Calculated properties

With GGA-PBEsol, we obtain for CoPd3Ni2Si3 (I-4m2, no. 119) a density of electronic states g(E) within roughly 0.2 eV on either side of the Fermi level of 0.662 states/eV per atom.